Calculated properties

We ran rVV10 on a sheet of Ca2MnBr6 (calcium manganese bromide) (space group No. 12) (2 monolayers) (remark: doubtful) and found that its hole conductivity effective mass (directional harmonic mean) is 1.038 m_e.

We ran PBEsol+D3(BJ) on Cs3Ag3As2 (cesium silver arsenide) (space group No. 166) and found that its hole conductivity effective mass (directional harmonic mean) is 0.939 m_e.

When Cd4SeTe2S (space group Pm) is calculated with r²SCAN, the hole conductivity effective mass (directional harmonic mean) is 0.215 m_e, the Voigt–Reuss–Hill shear modulus is 14.85 GPa, the VRH-averaged elastic modulus E is 40.26 GPa, the energy of mixing ΔE_mix (reference states: Cd4SeTe3 and Cd4SeS3, both in space group Amm2) is 26.23 meV per atom, the Poisson's ratio ν_H in the Hill approximation is 0.355 and the v_L (polycrystal) is 3.485 km s⁻¹.

When Sr4SiGe3F4 (space group Pm) is calculated with LDA, the hole conductivity effective mass (directional harmonic mean) is 0.959 m_e.

We ran PBEsol on MoW3Os2Te8 (molybdenum tungsten osmium telluride) (space group No. 1) (remark: doubtful: the gap is so narrow that the bands may be inverted) and found that its hole conductivity effective mass (directional harmonic mean) is 0.585 m_e.

When a sheet of rhombohedral CrCl3 (space group No. 148) (2 monolayers) is calculated with r2SCAN+rVV10, the hole conductivity effective mass (directional harmonic mean) is 2.587 m_e and the maximum local spin moment is 2.955 Bohr magnetons.

When a sheet of AlIn2Se3 (aluminum indium selenide) (space group No. 1) (2 monolayers) is calculated with r2SCAN+D3(BJ) (remark: doubtful), the hole conductivity effective mass (directional harmonic mean) is 3.659 m_e.

We ran rev-vdW-DF2 on a sheet of SnSSe (space group No. 186) (2 monolayers) and found that its hole conductivity effective mass (directional harmonic mean) is 0.383 m_e.

We ran HSE06 on PbBeMgGeP4 (space group No. 82) and found that its hole conductivity effective mass (directional harmonic mean) is 0.252 m_e and its energy of mixing ΔE_mix (reference states: MgBePb2P4 and MgBeGe2P4, both in space group I-4) is -12.92 meV per atom.

When MgZn5O6 (space group C2/m) is calculated with r2SCAN+D4 (remark: doubtful), the hole conductivity effective mass (directional harmonic mean) is 0.830 m_e.

We ran r²SCAN on CdMg3Zn2Te6 (cadmium magnesium zinc telluride) (space group No. 8) and found that its hole conductivity effective mass (directional harmonic mean) is 0.433 m_e and its energy of mixing ΔE_mix (reference states: CdZn5Te6 and CdMg5Te6, both in space group Cm) is 10.35 meV per atom.

We ran PBEsol on VNbZrCaO8 (space group No. 119) (remark: doubtful) and found that its hole conductivity effective mass (directional harmonic mean) is 6.606 m_e.

When La8P8Se7S (space group No. 6) is calculated with PBEsol, the hole conductivity effective mass (directional harmonic mean) is 4.869 m_e and the energy of mixing ΔE_mix (reference states: LaPS and LaPSe, both in space group Pnma) is 6.324 meV per atom.

We ran vdW-DF-cx on PbLiNaK2O4 (space group No. 8) (remark: doubtful) and found that its hole conductivity effective mass (directional harmonic mean) is 3.590 m_e.

When KCuTe (potassium copper telluride) (space group No. 187) is calculated with PBEsol, the hole conductivity effective mass (directional harmonic mean) is 0.241 m_e, the Voigt–Reuss–Hill shear modulus is 20.10 GPa, the VRH-averaged elastic modulus E is 50.24 GPa, the elastic constant C11 is 94.85 GPa and the elastic constant C12 is 37.23 GPa.

When Zn3Sn5O8 (zinc tin oxide) (space group No. 99) is calculated with rVV10, the hole conductivity effective mass (directional harmonic mean) is 1.496 m_e.

We ran WC on Ba2SrCaS4 (barium strontium calcium sulfide) (space group No. 65) (remark: doubtful) and found that its hole conductivity effective mass (directional harmonic mean) is 0.528 m_e.

We ran PBEsol+D3(BJ) on Sn2MgCaP4O16 (space group No. 12) (remark: doubtful) and found that its hole conductivity effective mass (directional harmonic mean) is 2.118 m_e.

When RbLiCdS2 (rubidium lithium cadmium sulfide) (space group No. 12) is calculated with r²SCAN, the hole conductivity effective mass (directional harmonic mean) is 0.893 m_e.

When CdMgTeSe (space group No. 9) is calculated with PBEsol+D3(BJ), the hole conductivity effective mass (directional harmonic mean) is 0.303 m_e.

We ran vdW-DF on a sheet of ZrSSe (space group No. 10) (number of layers: 1) and found that its hole conductivity effective mass (directional harmonic mean) is 0.194 m_e.

When Se3S5 (space group No. 1) is calculated with TASK (remark: doubtful), the hole conductivity effective mass (directional harmonic mean) is 0.356 m_e.

We ran SCAN+rVV10 on Tl4ZnHgSn2S8 (space group P2) and found that its hole conductivity effective mass (directional harmonic mean) is 0.897 m_e.

When GaAl2As2Sb (space group Imm2) is calculated with r2SCAN+D3(BJ)-ATM, the hole conductivity effective mass (directional harmonic mean) is 0.214 m_e.